Within DFT-PBE, GeSi2N4 (space group Cc) (+1% uniaxial strain along [010]) is found to have an effective mass of electrons of 0.42 m_e.
Within RPBE, TiSiC2 (space group P3m1) (remark: doubtful) is found to have an effective mass of electrons of 0.32 m_e.
Within DFT-PBEsol, K5Cl3Br2 (space group R-3m) is found to have an effective mass of electrons of 0.41 m_e.
Within DFT-r2SCAN, PbCdSeTe (space group R3m) is found to have an effective mass of electrons of 0.18 m_e.
Within DFT-r2SCAN, Hf2TiSiO8 (space group I-4m2) is found to have an effective mass of electrons of 1.71 m_e.
PbSrSn2O6 (space group P4/mmm) was studied in DFT (LDA), where its effective mass of electrons equals 0.25 m_e.
Ag6STeI2 (space group C2) (uniaxially strained by -0.75% along [001]) was studied in DFT-PBE, where its effective mass of electrons equals 0.09 m_e.
Cr2O3 (space group R-3c) (+1% biaxial strain in the (11-20) plane) was studied in DFT-r2SCAN (remark: doubtful), where its effective mass of electrons equals 2.61 m_e.
Within rev-vdW-DF2, ZrPtS4 (space group P2/m) is found to have an effective mass of electrons of 0.42 m_e.
KLaTi2O6 (space group P4/mmm) ((100) plane strained biaxially by -1.5%) was studied in DFT (LDA), where its effective mass of electrons equals 0.57 m_e.
Within DFT-r2SCAN, Pb4Zr2Sb2O13 (space group Imm2) (uniaxially strained by -2.4% along [100]) is found to have an effective mass of electrons of 0.36 m_e.
Within DFT-PBEsol, GeSi3O8 (space group C2/m) (uniaxially strained by +1% along [001]) is found to have an effective mass of electrons of 0.43 m_e.
Al3As2Sb (space group P3m1) ((0001) plane strained biaxially by +1%) was studied in WC (remark: doubtful: the gap is so narrow that the bands may be inverted), where its effective mass of electrons equals 0.19 m_e.
AlB7N8 (space group Imm2) (at 8 GPa) was studied in GFN1-xTB (tight binding), where its effective mass of electrons equals 1.14 m_e.
Within DFT-PBEsol, MgCdZn3Te5 (space group R3m) is found to have an effective mass of electrons of 0.09 m_e.
Within DFT-PBEsol, InGaAlN3 (space group Cm) ((001) plane strained biaxially by -1.5%) is found to have an effective mass of electrons of 0.16 m_e.
Bi2FeAlO6 (space group R3) ((0001) plane strained biaxially by +3%) was studied in DFT-PBEsol (remark: not the ground state; doubtful: two programs disagree under PBEsol), where its effective mass of electrons equals 4.49 m_e.
Within DFT (LDA), SnGeSi2O8 (space group P1) ((001) in-plane biaxial strain of +1%, no out-of-plane cell relaxation) is found to have an effective mass of electrons of 0.56 m_e.
Na2Hf3Cl8 (space group R3m) ((11-20) in-plane biaxial strain of +4.5%, no out-of-plane cell relaxation) was studied in DFT-PBEsol (remark: doubtful: the gap is so narrow that the bands may be inverted), where its effective mass of electrons equals 0.72 m_e.
Within rev-vdW-DF2, ZrO2 (space group Pca21) (remark: doubtful) is found to have an effective mass of electrons of 2.05 m_e.
Within DFT-PBEsol, Sc2BiAlO6 (space group P-6m2) is found to have an effective mass of electrons of 0.68 m_e.
Within DFT (LDA), H2O (space group P42nm) (uniaxially strained by +2.4% along [001]) is found to have an effective mass of electrons of 0.42 m_e.
Within RPBE, AgLiTa2O6 (space group Cmmm) (at 3 gigapascals) is found to have an effective mass of electrons of 0.42 m_e.
InGa5Se4S2 (space group Cm) was studied in PBE+D3(BJ), where its effective mass of electrons equals 0.13 m_e.
Within PBE+SOC, PbSrNF (space group R3m) is found to have an effective mass of electrons of 0.27 m_e.
Within PBE+D3(BJ), Hf2TiS6 (space group P-3m1) (-0.8% biaxial strain in the (0001) plane) (remark: doubtful: the gap is so narrow that the bands may be inverted) is found to have an effective mass of electrons of 0.70 m_e.
YInGa4Al2N8 (space group Pm) was studied in DFT-PBEsol, where its effective mass of electrons equals 0.19 m_e.
Within GLLB-SC, Ga8PAs6Sb (space group Pmm2) is found to have an effective mass of electrons of 0.05 m_e.
Within DFT-PBE, Si2CN4 (space group Aea2) ((001) plane strained biaxially by +1.2%) is found to have an effective mass of electrons of 1.09 m_e.
SrLa2P2Cl2 (space group Cc) was studied in DFT-PBE (remark: doubtful), where its effective mass of electrons equals 1.70 m_e.
AgBiI4 (space group Imma) (+3% shear deformation between [100] and [001]) was studied in DFT-r2SCAN (remark: doubtful), where its effective mass of electrons equals 0.40 m_e.
Rb2K3Cl5 (space group C2/m) ((010) plane strained biaxially by +2.4%) was studied in WC, where its effective mass of electrons equals 0.39 m_e.